Calculated properties

The (010) surface of ZnSe2O5 (space group C2/c) (ending in 2 O over ZnO) was studied in r2SCAN, where its filled surface-state level above E_v equals 0.18 eV and its mean of the two principal surface stresses (tension positive) equals -0.2 N/m.

Within HSE06, a (100)-oriented orthorhombic Dy3InS6 surface (space group Pnnm) (outermost layer S, subsurface a half-occupied layer of Dy, DyS and 2 S, from the bulk band edges) (remark: 4f levels left out) is found to have an ionisation energy of 6.19 eV.